DFT results

| formula | symmetry | system | theory | remark | result |
|---|---|---|---|---|---|
| trigonal Bi₂TeSe | P3m1 | +0.75% biaxial strain in the (0001) plane | PBE+D3(BJ) | - | volume per atom 31 Å³/atom |
| PbCdF4 | P4/mmm | - | DFT-PBE | - | harmonic mean of the directional hole effective masses 2.342 m₀; modulus of rigidity (Hill average) 18.64 GPa; E_Hill 51.84 GPa; elastic constant C11 107.9 GPa; elastic constant C12 67.76 GPa |
| AlGaMgO4 | R3m | - | vdW-DF-C09 | - | electron effective mass 0.30 m₀ |
| tetragonal Sr₃HfSnO₇ | I4mm | +2.25% biaxial strain in the (001) plane, other dimensions held | DFT-PBEsol | - | harmonic mean of the directional hole effective masses 1.348 m₀; ΔE vs. the undeformed cell 13.65 meV/atom; direction-averaged in-plane stress σ_ip (positive for tension) 6.685 GPa |
| tetragonal In₂GaPSb₂ | I4̄m2 | +2% uniaxial strain along [001] | DFT-r2SCAN | - | min. optical phonon freq. at Γ (imag. as negative) 48.42 cm^-1 |
| MoVS4 | P-6m2 | at 0.5 GPa | DFT (LDA) | - | net spin moment 0.0 Bohr magnetons per atom |
| TiOCl | - | ultrathin sheet | WC | - | calculated E_g 0.0 eV |
| GeBi₂Te₄ | - | ultrathin sheet | DFT-PBEsol | - | calculated E_g 0.9 eV |
| cubic Ba₂OsGaO₆ | Fm3̄m | - | MACE-MPA-0 (machine-learned potential) | not the ground state | volume per atom 13 Å³/atom |
| Nb3Ru6Co2Ni | Pmm2 | at 8 GPa | DFT-PBE | - | lattice parameter along the a axis 3.786 Å; b 3.807 Å; lattice constant c 11.23 Å; ρ 10.89 g/cm³; average nearest-neighbor distance 2.640 Å; minimum first-shell coordination distance d_min of Ru 2.603 Å |
| trigonal B₃ScAl₂N₆ | P31m | - | RPBE | - | calculated E_g 3.6 eV |
| hexagonal Pd₂IrNiGe₂ | P6̄m2 | - | revPBE | - | mean density of states in a window of roughly ±0.2 eV centred on E_F 0.488 states/eV per atom |